Calculated properties

Fe4HfAs2 (No. 136) was studied in r2SCAN, where its mean Bader basin volume (Hf) equals 14.2 Å³, its mean Bader basin volume (Fe) equals 11.6 Å³ and its mean Bader basin volume (As) equals 18.3 Å³.

Within r2SCAN, Fe5Sc (No. 216) is found to have a mean Bader basin volume (Sc) of 10.2 Å³ and a mean Bader basin volume (Fe) of 13.9 Å³.

Within r²SCAN+rVV10, PuAc2K3S6 (No. 12) is found to have a mean Bader basin volume (K) of 21.6 Å³, a mean Bader basin volume (Ac) of 25.0 Å³, a mean Bader basin volume (Pu) of 21.2 Å³ and a mean Bader basin volume (S) of 36.2 Å³.

Cd2SO6H2 (No. 15) was studied in r2SCAN, where its mean Bader basin volume (Cd) equals 15.3 Å³, its mean Bader basin volume (H) equals 2.2 Å³, its mean Bader basin volume (S) equals 3.5 Å³ and its mean Bader basin volume (O) equals 15.3 Å³.

TcK2Br5Cl (No. 107) was studied in r²SCAN+rVV10, where its mean Bader basin volume (K) equals 22.6 Å³, its mean Bader basin volume (Tc) equals 13.4 Å³, its mean Bader basin volume (Br) equals 35.1 Å³ and its mean Bader basin volume (Cl) equals 31.2 Å³.

Within r2SCAN, Zn3W2Y4C3 (No. 15) is found to have a mean Bader basin volume (Y) of 15.3 Å³, a mean Bader basin volume (W) of 17.4 Å³, a mean Bader basin volume (Zn) of 22.8 Å³ and a mean Bader basin volume (C) of 14.4 Å³.

CuBiF6 (No. 225) was studied in r²SCAN+U, where its mean Bader basin volume (Bi) equals 16.6 Å³, its mean Bader basin volume (Cu) equals 7.2 Å³ and its mean Bader basin volume (F) equals 16.3 Å³.

GaNiSr6 (No. 38) was studied in r2SCAN, where its mean Bader basin volume (Sr) equals 44.8 Å³, its mean Bader basin volume (Ni) equals 34.6 Å³ and its mean Bader basin volume (Ga) equals 40.4 Å³.

InAuHo (No. 189) was studied in r2SCAN, where its mean Bader basin volume (Ho) equals 16.8 Å³, its mean Bader basin volume (Au) equals 27.9 Å³ and its mean Bader basin volume (In) equals 22.4 Å³.

Within r2SCAN, Sc2LaSe4 (No. 63) is found to have a mean Bader basin volume (La) of 21.8 Å³, a mean Bader basin volume (Sc) of 11.2 Å³ and a mean Bader basin volume (Se) of 31.5 Å³.

VInMgO4 (No. 91) was studied in r²SCAN+U, where its mean Bader basin volume (Mg) equals 4.5 Å³, its mean Bader basin volume (In) equals 14.3 Å³, its mean Bader basin volume (V) equals 7.9 Å³ and its mean Bader basin volume (O) equals 13.5 Å³.

TlAs4O6I (No. 191) was studied in r²SCAN+rVV10, where its mean Bader basin volume (Tl) equals 28.9 Å³, its mean Bader basin volume (As) equals 15.6 Å³, its mean Bader basin volume (O) equals 14.6 Å³ and its mean Bader basin volume (I) equals 42.0 Å³.